Simulation summary

1. wurtzite AlN:Zr with 6.25% cation-site substitution and 2.08% of cation sites vacant for charge compensation, (0001)-oriented film at -3% biaxial strain, single Al₄₄Zr₃N₄₈ special quasirandom structure: DFT (r2SCAN) (remark: not checked against measurements) longitudinal sound speed along c at open circuit 10.51 km/s